BaO$_6$Sr$_5$ in P-62m, hexagonal was studied in HSE (remark: doubtful: it includes the strain energy of another functional's geometry), where its ΔE$_{mix}$ vs. P63/mmc BaO and P63/mmc SrO equals 11.53 meV atom⁻¹.